With GGA-PBEsol, we obtain for the fcc Cu(111) / fcc Rh(111) junction (listed from the bottom up, matched at 16:13 surface cells, strained by up to 2.2%, each crystal's close-packed rows turned from the last one's by 14°) (remark: the same calculation in r2SCAN missed its lab check; an idealized interface) a work of adhesion (between the lower Cu and the upper Rh) of 3.59 J/m².

With GGA-PBEsol, we obtain for the Rh/TaC/Rh via interface, fcc Rh(111) on both sides, with 4 atomic planes of rock-salt TaC(001) (stack listed bottom to top, 5:3:5 surface unit cells, maximum strain 2.9%, twist between close-packed rows of successive crystals 14° then 14°, leads aligned) (remark: the same calculation in r2SCAN missed its lab check; an idealized interface) a work of adhesion (between the TaC and the upper Rh) of 3.38 J/m².

With GGA-PBEsol, we obtain for the fcc-Ir(111)/bcc-Ta(110) (2 ML)/fcc-Ir(111) junction (films in order from the bottom, supercell of 6/5/6 surface cells, strained ≤ 0.9% to match, close-packed rows of each film at 19° then 19° to those of the film below, lower and upper leads as twin variants) (remark: the same calculation in r2SCAN missed its lab check; an idealized interface) a work of adhesion (between the Ta and the upper Ir) of 5.85 J/m².

Calculations on the Rh/TiN/Rh via interface, fcc Rh(111) on both sides, with 6 atomic planes of rock-salt TiN(001) (films in order from the bottom, supercell of 16/11/16 surface cells, strained ≤ 1.6% to match, close-packed rows of each film at 4° then 4° to those of the film below, lower and upper leads as twin variants) with RPBE (remark: the same calculation in r2SCAN missed its lab check; an idealized interface) yield a work of adhesion (between the lower Rh and the TiN) of 1.49 J/m² and a work of adhesion (between the TiN and the upper Rh) of 1.51 J/m².

Calculations on the C11b MoSi2(110) / 1 atomic plane of rock-salt TiN(001) / C11b MoSi2(110) junction (listed from the bottom up, matched at 6:12:6 surface cells, strained by up to 2.5%, each crystal's close-packed rows turned from the last one's by 3° then 3°) with GGA-PBEsol (remark: the same calculation in r2SCAN missed its lab check; an idealized interface; a layer is distorted or partly rebuilt) yield a work of adhesion (between the TiN and the upper MoSi2) of 2.16 J/m².

Calculations on Cu(111) under a methylated silica monolayer that faces it with 4 methyl groups per Si8O12 cell (a model of a low-k dielectric) with r²SCAN (remark: not checked against measurements; an idealized interface) yield a work of adhesion of 0.053 J/m².

Calculations on the Si-terminated fluorite NiSi2(111) / C11b WSi2(110) junction (listed from the bottom up, matched at 4:3 surface cells, strained by up to 1.6%, close-packed rows parallel) with r²SCAN (remark: this method missed its lab check; an idealized interface) yield a work of adhesion (between the lower NiSi2 and the upper WSi2) of 2.16 J/m².

With r²SCAN, we obtain for the hcp Ru(0001) / 2 atomic planes of hcp Ti(0001) / hcp Ru(0001) junction (layers given from bottom to top, coincidence supercell of 16:13:16 surface cells, strain ≤ 1.5%, close-packed directions rotated by 14° then 14° from one crystal to the next) (remark: this method missed its lab check; an idealized interface; a layer is distorted or partly rebuilt) a work of adhesion (between the Ti and the upper Ru) of 4.99 J/m².